Computed values

Formula  Symmetry  System  Method  Remark  Result
InGaZnO4 (IGZO)  P2/m  pair made of Si replacing Ga and Si replacing Ga, Ga and Zn ordered in rows, charge +2, Ci but nearly C2h symmetry, local vibrational mode: the 6th highest of 8  r2SCAN meta-GGA  its lab check passed, but had no case like this  vibrational frequency in the harmonic approximation 827 1/cm; mode wavenumber in the harmonic approximation when both Si atoms in the defect are ³⁰Si rather than ²⁸Si 820 1/cm
single F_Mo defect on a site 4.0 Å under the stepped (321) surface of Mo  -  off-site relaxation of F  rev-vdW-DF2  -  h_F above the clean-surface top atomic plane -4.52 angstrom; shift of F from its lattice site 1.04 angstrom; r(F–nearest Mo) 2.21 angstrom; net charge on fluorine (Bader partitioning) -0.78 e; largest host-lattice atomic displacement u_max 0.09 angstrom
amorphous HfO2 with 6.7×10¹⁴ OH/cm²  -  reaction MeSH → SMe* + H* (by S-H scission; MeSH = methanethiol), 1.19 nm² supercell  r2SCAN+rVV10  not checked against measurements; one patch of a glass that a learned potential made; other bonds change too  reaction energy from the separated reactants to the adsorbed products, with the surface annealed -0.75 eV
organosilicate glass (SiCOH) with one methyl group to three Si (modelled as Si30C10O55H30)  -  reaction Si-O + H2O → Si-OH + H-O of one molecule with one Si-O bond, at one 1.6 Å bond picked as typical, with the attacked Si bonded to 4 O, and the leaving O to 2 Si at an angle of 145° to the bond, with the molecule beside it, before it reacts  r2SCAN+rVV10  the glass is a bond-switching model  d(Si–O) between the attacked and leaving atoms 1.60 angstrom; d(Si–O) between the attacked atom and the O from the molecule 4.93 angstrom; distance between the O of the molecule and the transferred H 0.97 angstrom; separation between the departing oxygen and the hydrogen being transferred 3.99 angstrom